Computed values

Within harmonic transition-state theory on optB88-vdW//rev-vdW-DF2, the reaction Ir(EtCp)(chd)* + O* → Ir(cyclo[C(CH2CH2)CHCHCHCH])(chd)* + OH* on Ir(100) (chd: 1,3-cyclohexadiene) (remark: the same calculation in rev-vdW-DF2 missed its lab check on barriers; an adsorbate's ring lies on the surface, and has nearly left its metal) is found to have a base-10 logarithm of the per-site reverse rate constant in s⁻¹ at 300 °C and unit coverages of -30.0.